DFT results

amorphous SiO2 with 4.1 OH/nm², reaction O-H* + HfCp(OMe)3 → O-Hf(OMe)3* + CpH (HfCp(OMe)3 = (cyclopentadienyl)trimethoxohafnium), 1.45 nm² surface unit cell by optB88-vdW//r2SCAN+rVV10 (remark: r2SCAN+rVV10 missed its lab check on barriers; one patch of a glass that a learned potential made; the reference surface relaxed to a lower form; the slab has a lower form) => transition-state energy (relative to the separated reactants) -0.44 eV
bare Ru(0001), reaction Ru(PhEt)(Et-chd) → Ru(PhEt)* + Et-chd* (Ru(PhEt)(Et-chd) = (1-ethyl-1,4-cyclohexadiene)(ethylbenzene)ruthenium) at a full inhibitor layer of acetic acid (bound by AcOH → C2H3O2* + ½ H2; 7.6 per nm²), 1.57 nm² cell by optB88-vdW//r2SCAN+rVV10 (remark: not checked against measurements; a structure isn't fully relaxed; a surface atom is drawn up, over an unknown barrier; from a constrained structure, not a true saddle; its electronic state is in doubt) => transition-state energy (relative to the separated reactants) 5.44 eV, activation barrier (from the adsorbed state) 6.12 eV, shift of the transition-state energy by the inhibitor (inhibited less uninhibited surface, each at its best site) 7.26 eV
amorphous Al2O3 with 7.2 OH/nm², reaction O-H* + Mo(NtBu)2(NMe2)2 → O-Mo(NtBu)2(NMe2)* + HNMe2 (Mo(NtBu)2(NMe2)2 = bis(tert-butylimido)bis(dimethylamido)molybdenum) at a full inhibitor layer of butylphosphonic acid (bound by BuPO3H2 + OH* → PC4H10O3* + H2O; 5.4 per nm²), less one molecule per cell,, 1.11 nm² surface unit cell by r2SCAN+rVV10 (remark: not checked against measurements; from a constrained structure, not a true saddle; one patch of a glass that a learned potential made; the reference layer relaxed to a lower form; the slab has a lower form) => transition-state energy (relative to the separated reactants) 7.50 eV, shift of the transition-state energy by the inhibitor (inhibited less uninhibited surface, each at its best site) 8.68 eV
bare W(110), reaction MoCl5 → MoCl4* + Cl* at a full inhibitor layer of 1-hexene (bound by BuCHCH2 → C6H11* + ½ H2; 3.4 per nm²), 1.48 nm² cell by r2SCAN+rVV10 (remark: not checked against measurements; from a constrained structure, not a true saddle; the inhibitors move aside, over an unknown barrier; the top may be a constrained point on the way into the layer) => transition-state energy (relative to the separated reactants) -1.60 eV, shift of the transition-state energy by the inhibitor (inhibited less uninhibited surface, each at its best site) 5.16 eV
clean TiN(100), reaction Ru(EtCp)2 → C14H17Ru* + H* (by C-H scission, on the surface's metal atoms; Ru(EtCp)2 = bis(ethylcyclopentadienyl)ruthenium) at a full inhibitor layer of aniline (bound by aniline → C6H6N* + ½ H2; 4.5 per nm²), 1.78 nm² surface unit cell by rev-vdW-DF2//r2SCAN+rVV10 (remark: not checked against measurements; from a constrained structure, not a true saddle) => transition-state energy (relative to the separated reactants) 2.61 eV, activation barrier (from the adsorbed state) 3.11 eV, shift of the transition-state energy by the inhibitor (inhibited less uninhibited surface, each at its best site) 2.13 eV
bare Cu(111), reaction HfCpCl3 → Hf(C5H5)Cl2* + Cl* (HfCpCl3 = trichloro(cyclopentadienyl)hafnium) at a full inhibitor layer of acetylacetone (enol) (bound by Hacac → C5H7O2* + ½ H2; 2.7 per nm²), 1.48 nm² cell by r2SCAN+rVV10 (remark: not checked against measurements; a higher saddle may lie on the way; the inhibitors move aside, over an unknown barrier) => transition-state energy (relative to the separated reactants) 0.03 eV, activation barrier (from the adsorbed state) 0.96 eV, shift of the transition-state energy by the inhibitor (inhibited less uninhibited surface, each at its best site) 1.12 eV
amorphous TiO2 with 4.1 OH per nm², reaction [C5H5N]H* + Hf(NMe2)4 → [C5H5N]Hf(NMe2)3* + HNMe2 (Hf(NMe2)4 = tetrakis(dimethylamido)hafnium) at a full inhibitor layer of pyridine (bound by pyridine + H* → C5H6N*; 1.4 per nm²), less one molecule per cell,, 1.46 nm² cell by rev-vdW-DF2//r2SCAN+rVV10 (remark: not checked against measurements; a higher saddle may lie on the way; from a constrained structure, not a true saddle; one patch of a glass that a learned potential made) => transition-state energy (relative to the separated reactants) -0.79 eV, activation barrier (from the adsorbed state) 1.00 eV
non-crystalline Si3N4 with 4.3 surface NH2 and 4.3 surface NH per square nanometer, reaction [C2H3O2]* + HfCp2Me2 → Me* + [C2H3O2]Hf(C5H5)2Me (HfCp2Me2 = bis(cyclopentadienyl)dimethylhafnium) at a full inhibitor layer of acetic acid (bound by AcOH + NH2* → C2H3O2* + NH3; 4.3 per nm²), 1.16 nm² surface unit cell by r2SCAN+rVV10 (remark: not checked against measurements; from a constrained structure, not a true saddle; its edge-sharing tetrahedra may be unusually reactive; one patch of a glass that a learned potential made; other bonds change too; the slab has a lower form; the true top may be higher) => transition-state energy (relative to the separated reactants) 1.67 eV, activation barrier (from the adsorbed state) 2.52 eV
pristine Mo(110), reaction MoCl5 → MoCl4* + Cl* at a full inhibitor layer of trichloro(propyl)silane (bound by Si(nPr)Cl3 → SiC3H7* + 3 Cl*; 2.0 per nm²), less one molecule per cell,, 1.54 nm² surface unit cell by r2SCAN+rVV10 (remark: not checked against measurements; an unconfirmed saddle; the inhibitors move aside, over an unknown barrier; the reference layer relaxed to a lower form) => transition-state energy (relative to the separated reactants) -5.11 eV, activation barrier (from the adsorbed state) 0.38 eV
amorphous Ta2O5 with 4.7 OH/nm², reaction [C6H5N]H* + Ru(EtCp)2 → [C6H5N]Ru(EtCp)* + EtCpH (Ru(EtCp)2 = bis(ethylcyclopentadienyl)ruthenium) at a full inhibitor layer of aniline (bound by aniline + OH* → C6H6N* + H2O; 3.9 per nm²), 1.27 nm² surface unit cell by ωB97M-V//r2SCAN+rVV10 (remark: not checked against measurements; a higher saddle may lie on the way; a spectator ligand has slipped on or left its metal; an unconfirmed saddle; one patch of a glass that a learned potential made; the slab has a lower form) => transition-state energy (relative to the separated reactants) 3.48 eV, activation barrier (from the adsorbed state) 4.35 eV
Si44N62H26 model of a-SiN:H with 20% hydrogen content, reaction Si-N + HF → Si-F + H-N of one molecule with one Si-N bond, single representative site, r(Si–N) = 1.76 Å, 4 N on the attacked Si, 1 H + 2 Si on the leaving N, angles to the bond 103°/121° by rev-vdW-DF2 on r2SCAN+rVV10 geometries (remark: barely checked against measurements; the glass is a bond-switching model; probably about 0.2 eV too low, to judge by coupled cluster on molecules; the attacked bond doesn't fully break) => transition-state energy (relative to the free gas and the empty glass) 0.76 eV, activation barrier (from the molecule's lowest state beside the bond) 0.78 eV
amorphous HfO2 with 6.7 OH/nm², reaction O-H* + Hf(MeCp)2Me2 → O-Hf(MeCp)Me2* + MeCpH (Hf(MeCp)2Me2 = dimethylbis(methylcyclopentadienyl)hafnium) at a full inhibitor layer of bis(dimethylamino)dimethylsilane (bound by SiMe2(NMe2)2 + H* → SiC4H12N* + C2H7N; 1.7 per nm²), 1.19 nm² surface unit cell by HSE06-D3(BJ)//r2SCAN+rVV10 (remark: not checked against measurements; a higher saddle may lie on the way; a surface atom is drawn up, over an unknown barrier; an unconfirmed saddle; one patch of a glass that a learned potential made) => transition-state energy (relative to the separated reactants) 2.58 eV, shift of the transition-state energy by the inhibitor (inhibited less uninhibited surface, each at its best site) 2.74 eV